First-principles data

Within r2SCAN+rVV10, Hg₂BeF₆ [I4̄2m] is found to have an energy of formation of -2.20 eV per atom.
TbRu₂P₂ [I4/mmm] was studied in r2SCAN meta-GGA, where its energy of formation equals -1.14 eV per atom.